crystal, symmetry, theory, U_cRPA (frontier d bands) [eV], "U/W (cRPA, frontier d bands)", ion-to-ion electron-transfer cost over the orbitals' spread due to hopping
tetragonal VMoO5, P4/n, constrained RPA (on PBEsol's bands without spin), 1.9, 1.53, 1.62